Simulation summary

| Compound | Symmetry | Case | Method | Remark | Result | observed |
|---|---|---|---|---|---|---|
| La6BiSe4 | Cmcm | - | r2SCAN+rVV10 | - | average Bader volume of La 26.5 Å^3; average Bader volume of Bi 46.6 Å^3; average Bader volume of Se 32.5 Å^3 | - |
| Al₅P₃S₃ | Pmm2 | - | r2SCAN | signs depend on the cell's orientation | ionic part of the EO coefficient r51 0.14 pm/V; ionic part of the EO coefficient r13 0.42 pm/V | - |
| LaCuOSe | P4/nmm | on the r2SCAN structure | G0W0 from PBE | - | computed smallest direct gap 2.73 eV | band gap = 2.8 eV (ZrCuSiAs type) |
| Ar (100) [Fm3̄m]/PbClF (001) [P4/nmm] | - | - | r2SCAN+rVV10 with HSE06 band edges | this method missed its lab check | barrier height for electrons going from PbClF to Ar 3.37 eV | - |
| TcIr | P-6m2 | - | r2SCAN | - | Ir-site V_zz -7.40 ×10²¹ V/m²; quadrupole asymmetry parameter for iridium 0.00; magnitude of the Ir quadrupole coupling constant 146 MHz; highest ν_NQR(Ir) 73.0 MHz | - |
| stibnite Sb₂S₃ | - | - | r2SCAN + SOC | - | intrinsic σ/τ at 600 K 9.2e-06 ×10¹⁸ per Ω m s | - |
| Cs₃Sr₂NpSe₆ | C2/m | - | HSE06 | - | computed electronic band gap 1.48 eV | - |
| NiPt₂ | I4/mmm | - | r2SCAN | - | Pt-site V_zz 2.21 ×10²¹ V/m²; quadrupole asymmetry parameter for platinum 0.00 | - |